quartz (silica) (P3221), Zr_Si–H_i pair, spin magnetic moments of 1 and 0 μB in charge states 0 and -1, respectively, metastable in charge state -1
functional: HSE06 hybrid DFT
remark: one charge is never the lowest (negative U); one vibration describes it poorly; such values missed their lab check
Huang–Rhys S of the final charge state 0 after a vertical transition at the geometry of charge state -1: 62
accepting-mode phonon energy ħΩ for charge state 0, along the 0/-1 configuration coordinate: 45 meV
Huang–Rhys S of the final charge state -1 after a vertical transition at the geometry of charge state 0: 62
accepting-mode phonon energy ħΩ for charge state -1, along the 0/-1 configuration coordinate: 42 meV
0 K emission peak width (FWHM) for capture of a VBM hole by the -1 charge state: 0.53 eV

ordered Hf0.5Zr0.5O2 (Pc), N_i defect, spin magnetic moments of 0 and 1 μB in charge states +1 and 0, respectively
functional: HISS
remark: a lower electronic state was found; one vibration describes it poorly; such values missed their lab check
Huang–Rhys S of the final charge state +1 after a vertical transition at the geometry of charge state 0: 27
accepting-mode phonon energy ħΩ for charge state +1, along the +1/0 configuration coordinate: 72 meV
Huang–Rhys S of the final charge state 0 after a vertical transition at the geometry of charge state +1: 100
accepting-mode phonon energy ħΩ for charge state 0, along the +1/0 configuration coordinate: 36 meV